Simulation summary

TiHg in P4/mmm by DFT-r2SCAN => interband contribution to ε2 at 0.5 eV 31, interband contribution to ε2 at 0.75 eV 17, interband contribution to ε2 at 1 eV 20, interband contribution to ε2 at 1.25 eV 20, interband contribution to ε2 at 1.5 eV 19, interband contribution to ε2 at 2 eV 18
Ba2RuCuGa6 in R-3m by DFT-r2SCAN => interband contribution to ε2 at 0.5 eV 72, interband contribution to ε2 at 0.75 eV 60, interband contribution to ε2 at 1 eV 34, interband contribution to ε2 at 1.25 eV 24, interband contribution to ε2 at 1.5 eV 18, interband contribution to ε2 at 2 eV 20
NbVRh in Imma by DFT-r2SCAN => interband contribution to ε2 at 3 eV 21, interband contribution to ε2 at 5 eV 12
La₄IrS₃ in Cmmm by r2SCAN+rVV10 => interband contribution to ε2 at 3 eV 8.1, interband contribution to ε2 at 5 eV 6.6
La2Rh5SnB2 in P4/mbm by DFT-r2SCAN => interband contribution to ε2 at 3 eV 15, interband contribution to ε2 at 5 eV 14
Ca3InP in C2/m by r2SCAN+rVV10 => interband contribution to ε2 at 3 eV 8.7, interband contribution to ε2 at 5 eV 4.7
Y₂PdAl₆ in P3̄m1 by DFT-r2SCAN => interband contribution to ε2 at 3 eV 15, interband contribution to ε2 at 5 eV 7.6
Cs2Pd2Au in R-3m by r2SCAN+rVV10 => interband contribution to ε2 at 0.5 eV 5.8, interband contribution to ε2 at 0.75 eV 9.6, interband contribution to ε2 at 1 eV 8.6, interband contribution to ε2 at 1.25 eV 7.1, interband contribution to ε2 at 1.5 eV 6.1, interband contribution to ε2 at 2 eV 4.2